Calculated properties

Q: What does RPBE give for Ni_Ru at the Σ3 (111)[1-10] STGB in CsCl-type RuAl (area per solute atom of 0.62 nm²) (remark: not checked against measurements)?
A: The minimum segregation energy over all sites, relative to a substitutional site in bulk RuAl (negative if bound) is 0.15 eV.